HfInSe2 (11-20) (R3m) (3.6 Å slab) was studied in PBEsol, where its surface formation energy equals 0.5 J m-2.
Within r²SCAN+D3(BJ)-ATM, a neutral Au-site vacancy (next to 12 Au) in VAu4 (Fmmm) (cell size N_atoms = 30) is found to have a density of electronic states g(E) within roughly 0.4 eV on either side of the Fermi level of 0.476 states/eV per atom, a total magnetic moment per cell of 0.059 μB and a maximum site-projected spin moment of 2.119 μB.
Within r2SCAN, YCuOSe (100) (P4/nmm) (5.8 Å slab) is found to have a calculated energy band gap of 0.7 eV. In experiments on bulk YCuOSe (P4/nmm), the optical gap is 2.58 eV (polycrystal, bulk).
A film, in (100) orientation, of MgScZr (~8 Å thick, outermost Mg replaced by Al) was studied in LDA, where its density of electronic states g(E) within roughly 0.2 eV on either side of the Fermi level equals 1.212 states/eV per atom.
A neutral Sr-site vacancy in SrRh4Si3 (P4/mmm) (cell size N_atoms = 32) was studied in PBEsol, where its density of electronic states g(E) within roughly 0.4 eV on either side of the Fermi level equals 0.385 states/eV per atom.
Hf12Co3Pt (Fm-3) was studied in PBEsol (remark: doubtful: the cell and its end members may not have kept one structure), where its alloy formation enthalpy from the Pm-3n parent compounds Hf3Pt and Hf3Co equals 1.217 meV atom⁻¹.
Pt10PbGeP2 (I4/mmm) was studied in r2SCAN, where its heat of formation equals -0.3 eV atom⁻¹.
GdPd2Ga2Si (Cmmm) was studied in PBEsol+SOC, where its net magnetic moment μ equals 1.2 μB/atom.
A film, in (010) orientation, of Mn2GeO4 (~14 Å thick, outermost Mn replaced by Zn) was studied in HSE06 (remark: doubtful), where its electron affinity χ equals 3.9 eV.
Within r2SCAN, EuFe2Si2 (I4/mmm) (remark: doubtful: it relaxed to a cell whose proportions differ from the given one's by over 8%) is found to have a polycrystalline longitudinal elastic wave velocity v_l of 5.250 km s⁻¹, a S-wave velocity of the polycrystalline material of 3.049 km s⁻¹ and a θ_D from elastic constants of 398.6 K.
Within PBEsol, BaCaAu2 (P4/mmm) is found to have a minimum optical phonon frequency ω_min at the Γ point (imaginary modes negative) of 59.22 cm-1.
Within PBEsol, SrPb2Zr3F18 (Immm) (remark: doubtful) is found to have an average electron effective mass of 1.91 m₀.
The (10-11) surface of Au2Sn3 (R-3c) (8.8 Å film) was studied in r²SCAN+SOC, where its work function Φ equals 4.4 eV.
Within PBEsol, Ca3Sn5 (Cmcm) is found to have an average volume per atom of 27 Å^3/atom.
Within LDA, neutral Nb on the Ta site (site 2 of 3) in Ta5Nb7 (Cmmm) (cell size N_atoms = 24) is found to have a density of electronic states g(E) within roughly 0.4 eV on either side of the Fermi level of 1.396 states/eV per atom.
A neutral S-site vacancy (site 2 of 4) in Nb6InS8 (P3) (cell size N_atoms = 30) was studied in r2SCAN, where its density of electronic states g(E) within roughly 0.4 eV on either side of the Fermi level equals 0.337 states/eV per atom.
Within r²SCAN+D3(BJ), Mg2Pd3Sb (P-3m1) is found to have a heat of formation of -0.7 eV atom⁻¹.
Within PET-OMat-S (machine-learned potential), MgNi5 (Cmmm) is found to have a minimum optical phonon frequency ω_min at the Γ point (imaginary modes negative) of 162.3 cm-1.
Within SevenNet-0 (machine-learned potential), the (100) surface of CaScSb (I4/mmm) (8.9 Å film) is found to have a surface formation energy of 0.7 J m-2.
A neutral Ni-site vacancy in IrNiGe2Si2 (R-3m) (24-atom simulation cell, with respect to the elemental phases) was studied in LDA (remark: doubtful: it includes the strain energy of another functional's geometry), where its energy of formation equals 2.0 eV.
A neutral La-site vacancy in CaLa2CoO6 (R-3) (30-atom simulation cell, with respect to the elemental phases) was studied in r2SCAN (remark: doubtful: the run may have ended in a false, metastable or unconverged electronic or spin state), where its energy of formation equals 11.2 eV.
Substitutional Ta on the Mo site (site 2 of 3) in WMo3S2Se6 (Pm) (1/6 substitution) was studied in PBEsol (remark: doubtful: the moment doesn't fit the electron count, so bands are partly filled on this k-mesh), where its calculated largest gap near E_F equals 0.576 eV and its calculated energy of the lowest unoccupied state relative to the highest occupied state equals 0.000 eV.
CaZn3Ga (100) (I4mm) (8.3 Å slab) was studied in MACE-MPA-0 (machine-learned potential), where its surface formation energy equals 0.8 J m-2.
Within MACE-MPA-0 (machine-learned potential), Te substituting for P (4-fold site) in MgP4 (P-1) (1 in 24) is found to have a ΔE_sub of 0.8 eV.